When HfTiGe2Si2 [F222] (under biaxial strain of +0.8% in the (010) plane) is calculated with PBEsol, the DOS within ~0.2 eV of EF is 0.347 states/eV per atom, the total energy per atom referenced to zero strain is 2.425 meV per atom and the mean biaxial stress (tension positive) is 2.947 GPa.